## clean Rh(111), C atom (in CH2; bonded to 2 H, and to 3 Rh of the surface) of the adsorbed product of the step Me* → CH2* + H* (earlier: Me is adsorbed alone), surface concentration Γ = 1.01 nm⁻²
RPBE ΔSCF on r2SCAN+rVV10 geometries results
remark: the product may have lower forms
C 1s core-level binding energy relative to EF (calibrated against one experimental peak): 283.72 eV

## clean Mo(110), band of the Zn-C stretch of CH2 bonded to C and Zn (one mode per cell) at the reacting site after the step ZnEt2 → ZnEt* + Et*, in-plane cell area of 1.1 nm²
DFT-PBEsol results
remark: not checked against measurements; the product may have lower forms
infrared band strength per cell for out-of-plane polarisation: 5.4 km/mol

## OH overlayer on RuAl(110) with both Al and Ru exposed, in-plane cell area 1.01 nm²
r2SCAN+rVV10//rev-vdW-DF2 results
remark: not checked against measurements; the surface itself rearranges; at best metastable in rev-vdW-DF2; lies above a mixture of thinner and denser layers in rev-vdW-DF2; the slab's lower magnetic state isn't used
average formation energy per adsorbate at a coverage of 11.8 nm⁻², relative to gas-phase H2O and H2: -0.77 eV

## the reaction SiF* → F* + Si* on Si-terminated tetragonal WSi2(112) precovered with 4.8 Cl per nm², 1.24 nm² cell
optB88-vdW//rev-vdW-DF2 results
remark: the same calculation in rev-vdW-DF2 missed its lab check on clean surfaces' barriers
Ea from the adsorbed reactant: 1.39 eV
TS energy shift, covered minus clean surface, gas-referenced: 0.59 eV

## aqueous cleavage of the Si-Si bond of SiF3-SiH2CH3 (a cluster model of carbon-doped silicon) by HF, 3 additional explicit H₂O, etchant at 1 mol L⁻¹, associative reaction path
PBE0-D3(BJ)/SMD//B3LYP-D4 results
remark: this method missed its lab check
Gibbs energy change ΔG for forming the prereaction complex from the separated reactants at 25 °C: 32.5 kJ mol⁻¹
ΔG‡(TS1) vs. separated reactants (Si–F formation + H transfer, 25 °C): 29.2 kJ mol⁻¹
G(adduct intermediate) − G(separated reactants) at 25 °C: 18.6 kJ mol⁻¹
free energy of the second transition state (Si–Si bond breaking, 2 hydrogen transfers) with respect to the isolated reactants at 25 °C: 122.9 kJ mol⁻¹
Gibbs free energy change from the separated reactants to the product complex at 25 °C: -85.0 kJ mol⁻¹

## hydroxylated c-In2O3(111) (bixbyite) with 3.4 bridging OH per nm², etch step *In + *OH + HBr(g) → *In-Br + H2O(g) (HBr turning OH into H2O), simulation cell of 1.78 nm²
r2SCAN+rVV10 results
remark: not checked against measurements
ΔE (separated reactants → separated products): -0.81 eV
ΔE_rxn (separated reactants → separated products, best site found): -1.27 eV
final-state energy relative to the separated reactants (products still adsorbed): -1.86 eV

## clean Pt(111), C atom (in C2H5; bonded to 2 H and C, and to Pt of the surface; one of 2 alike) of reacted GaEt3 (split into C2H5Ga (on Pt) and 2 × C2H5 (on Pt)), surface concentration Γ = 0.94 nm⁻²
r2SCAN+rVV10 results
remark: other products may be lower
internuclear distance of the carbon-hydrogen bond: 1.09 angstrom
internuclear distance of the carbon-carbon bond: 1.51 angstrom
interatomic distance of the C-Pt bond (adsorbate to substrate): 2.07 angstrom
vertical offset Δz from the highest non-H atom of the pre-adsorption surface: 2.3 angstrom

## Si3N4 on the polar faces of GaN, N atom (bonded to 1 H at 1.01 Å and 3 Ga at 1.95 to 1.97 Å; bonded to the added H; 6.2 Å into the GaN from the interface at the N face (000-1) of GaN) at interstitial H (charge +1; 5.2 Å into the GaN from the interface at the N face (000-1) of GaN) in a stack
HSE06 ΔSCF results
remark: atoms' shifts narrowly missed their lab check; one small model of the interface
ΔBE(N 1s) vs. the interior average of defect-free GaN: 1.37 eV

## amorphous In-Ga-Zn-O (In:Ga:Zn = 1:2:1), Ga atom (bonded to 4 O; 3.63 Å from the defect) at an O vacancy (charge +2; the missing O was bonded to 2 In, 1 Ga and 1 Zn; nearest metals Ga at 2.1 Å, In at 2.3 Å, Zn at 2.6 Å, In at 3.1 Å and Zn at 3.3 Å)
DFT (r2SCAN) results
remark: not checked against measurements; a learned potential made the glass; without the cell's charged background, about 0.2 eV higher per unit of positive charge; with the core hole its sign may differ
initial-state chemical shift of the Ga 1s binding energy from its mean in the defect-free film: 0.22 eV
initial-state Ga 1s core-level binding energy shift relative to the same atom in the defect-free structure: -0.08 eV

## heavily doped Si (Fd-3m) with S substituting for 0.781% of the host atoms (3.9×10²⁰ cm⁻³), periodically repeated neutral dopants, lattice constants fixed at the undoped r2SCAN values, no SOC
HSE06 on r2SCAN geometries results
remark: not checked against measurements; its carriers are neither clearly free nor bound
computed average energy of the dopant-induced band in the gap above Ev: 0.93 eV
computed minimum energy E_min of the impurity-derived gap states (vs. VBM): 0.63 eV
computed E_top − E_VBM for the impurity band in the gap: 1.01 eV
fractional occupation of the impurity band in the band gap: 97 %
fraction of the in-gap impurity band localized on S: 13 %
contribution of the atoms neighboring S to the in-gap impurity band: 33 %

## Si1 Ti1 [Pnma], substitutional copper impurity at the silicon site
DFT (r2SCAN) results
Bader charge on Cu: -1.20 e
local magnetic moment on Cu: 0 μB
Ω_rel: 1.1 Å³
nearest Cu–Si separation: 2.29 angstrom
nearest Cu–Ti separation: 2.59 angstrom

## hydroxylated (-111) surface of monoclinic HfO2 with 2.3 terminal and 2.3 bridging OH groups per nm², Zr atom (in C4H12N2Zr; bonded to 2 N, and to 4 O of the surface) of the adsorbed product of the step O-H* + O-Zr(NMe2)3* → (O)2Zr(NMe2)2* + HNMe2 (earlier: Zr(NMe2)4 binds at O-H and loses NMe2 as HNMe2), surface concentration Γ = 0.76 nm⁻²
r2SCAN on r2SCAN+rVV10 geometries results
remark: the product may have lower forms
initial-state Bader charge of Zr (no core hole): 2.46 e
atoms-in-molecules (AIM) charge on Zr with the core vacancy present and its charge counted: 2.44 e
ΔN_Bader of the adsorbate (core-hole state minus ground state, overestimates charge transfer): 0.53